{"formula": "monoclinic As4 Au1 Ni1", "sg": "P2_1/c", "xc": "r2SCAN", "unscreened Drude plasma energy [eV]": 4.18, "unscreened plasma energy (minimum over polarisation directions) [eV]": 4.07, "energy of the lowest-lying plasmon [eV]": 19.40, "opaque-surface solar absorptance α_sol [%]": 41, "T_vis of a 10 nm film [%]": 13, "spectral width of the indefinite-permittivity range [eV]": 0.00}
{"formula": "Heusler ErCu2In", "xc": "r2SCAN", "unscreened Drude plasma energy [eV]": 5.16, "energy of the lowest-lying plasmon [eV]": 13.54, "opaque-surface solar absorptance α_sol [%]": 44, "T_vis of a 10 nm film [%]": 26, "mean imaginary part of the interband dielectric function from 800 to 2500 nm": 21}
{"formula": "W3Ga", "sg": "Pm-3n", "xc": "r2SCAN", "unscreened Drude plasma energy [eV]": 4.84, "energy of the lowest-lying plasmon [eV]": 22.25, "opaque-surface solar absorptance α_sol [%]": 42, "T_vis of a 10 nm film [%]": 14, "mean imaginary part of the interband dielectric function from 800 to 2500 nm": 33}
{"formula": "tetragonal Cu1 Ti4 Zr1", "sg": "P4/mmm", "xc": "r2SCAN", "unscreened Drude plasma energy [eV]": 3.34, "unscreened plasma energy (minimum over polarisation directions) [eV]": 3.17, "energy of the lowest-lying plasmon [eV]": 16.39, "plasmonic quality factor −ε1/ε2 at 633 nm": 0.26, "opaque-surface solar absorptance α_sol [%]": 37, "T_vis of a 10 nm film [%]": 22}
{"formula": "tetragonal Ca1 Ge1 Nb1", "sg": "P4/nmm", "xc": "r2SCAN", "unscreened Drude plasma energy [eV]": 3.42, "unscreened plasma energy (minimum over polarisation directions) [eV]": 0.98, "energy of the lowest-lying plasmon [eV]": 15.66, "opaque-surface solar absorptance α_sol [%]": 52, "T_vis of a 10 nm film [%]": 24, "spectral width of the indefinite-permittivity range [eV]": 0.58}
{"formula": "orthorhombic Ba1 Ga1 In2", "sg": "Amm2", "xc": "r2SCAN", "unscreened Drude plasma energy [eV]": 3.66, "unscreened plasma energy (minimum over polarisation directions) [eV]": 3.25, "energy of the lowest-lying plasmon [eV]": 10.36, "plasmonic quality factor −ε1/ε2 at 633 nm": 0.10, "opaque-surface solar absorptance α_sol [%]": 35, "T_vis of a 10 nm film [%]": 16}
{"formula": "orthorhombic Al10 Cu2 La1", "sg": "Fmmm", "xc": "r2SCAN", "unscreened Drude plasma energy [eV]": 6.04, "unscreened plasma energy (minimum over polarisation directions) [eV]": 4.68, "energy of the lowest-lying plasmon [eV]": 14.83, "plasmonic quality factor −ε1/ε2 at 633 nm": 0.81, "opaque-surface solar absorptance α_sol [%]": 21, "T_vis of a 10 nm film [%]": 13}
{"formula": "tetragonal La2 Pd5 Si2", "sg": "P4/mmm", "xc": "r2SCAN", "unscreened Drude plasma energy [eV]": 3.72, "unscreened plasma energy (minimum over polarisation directions) [eV]": 3.28, "energy of the lowest-lying plasmon [eV]": 12.72, "plasmonic quality factor −ε1/ε2 at 633 nm": 0.18, "opaque-surface solar absorptance α_sol [%]": 44, "T_vis of a 10 nm film [%]": 24}